Simulation summary

hexagonal MnPtGa (P63/mmc) / r²SCAN / E_form -0.66 eV per atom
Sc₂Ni₃Si (P6₃/mmc, no. 194) / r²SCAN / E_form -0.73 eV per atom